Calculated properties

HISS predicts that rhombohedral In4NPAs2 (space group R3m) (+1% uniaxial strain along [1-100]) has a density of states within about 0.2 eV of the Fermi level of 0.033 states/eV per atom, an energy relative to the unstrained cell of 0.555 meV/atom and a uniaxial stress, positive in tension of 0.778 GPa.

DFT-LDA gives orthorhombic W2CSi (space group Pmm2) a density of states within about 0.2 eV of the Fermi level of 0.493 states/eV per atom and a mean Fermi velocity of 3.480 10⁵ m/s.

LAK predicts that WIrGe (space group F-43m) has a density of states within about 0.2 eV of the Fermi level of 0.758 states/eV per atom, a mean Fermi velocity of 3.619 10⁵ m/s, a Drude plasma energy (mean over directions) of 4.676 eV and a resistivity times mean free path, ρλ (mean over directions) of 9.763 10⁻¹⁶ Ω m².

SCAN predicts that cubic Cu4AlSn (space group F-43m) (remark: doubtful) has a density of states within about 0.2 eV of the Fermi level of 0.264 states/eV per atom.